* MoTaN2 (P-6m2): PBEsol (remark: without LO-TO splitting) maximum zone-center phonon frequency (no LO-TO splitting) 583 cm^-1
* ε-titanium monoxide: WC energy difference ΔE with respect to the C2/m phase -71.53 meV atom⁻¹
* Fe2BiAlO6 (R3): mBJ computed band gap 1.90 eV
* MoTiTe4 (P-6m2): LDA density of states within about 0.2 eV of the Fermi energy 0.366 states/eV per atom